DFT results

When MnSnSb$_{2}$O$_{8}$ (#65) is calculated with PBEsol+U (remark: not the ground state), the magnetization M is 0.41 μB/atom. When Ta$_{2}$Fe$_{3}$Ni$_{4}$ (#12) is calculated with PBEsol, the magnetization M is 0.68 μB/atom. When Fe$_{4}$Ag$_{3}$Pt$_{2}$ (#44) is calculated with r2SCAN, the magnetization M is 1.43 μB/atom. We ran PBEsol on Hf$_{4}$MnFe$_{3}$ (#123) (under an applied pressure of 8 GPa) and found that its magnetization M is 0.00 μB/atom.